Simulation summary

According to PBEsol+DMFT, LuScTi4Co6 (space group I4/mmm) (pressurized to 2.5 GPa) has a computed energy band gap of 0.0 eV.
At the PBEsol level, Cd4ZnSeTe4 (space group I-4m2) shows a Debye temperature (elastic) of 174.1 K.
At the HSE06 level, Ta2MoCN2 (space group Ama2) shows a volume per atom of 11 Å³/atom.
At the HSE06 level, MgZnO2 (space group Pmmn) (+1.5% isotropic strain within the (100) plane) shows a computed energy band gap of 4.1 eV. Experiment gives Mg0.5Zn0.5O (alloy) a band gap of 4.5 eV (film, metastable solid solution).